Calculated properties

Calculations on the reaction Rh(EtCp)(chd)* → Rh(cyclo[C(CHCH3)CHCHCHCH])(chd)* + H* on Rh(211) precovered with 7.9 NH per nm² (1.78 nm² cell, chd: 1,3-cyclohexadiene) with r2SCAN+rVV10//rev-vdW-DF2 (remark: the same calculation in rev-vdW-DF2 missed its lab check on clean surfaces' barriers; the slab's lower magnetic state isn't used) yield an E_TS − E_IS, with the adsorbed reactant as initial state of 1.59 eV and a TS energy vs. gas-phase reactant of 0.20 eV.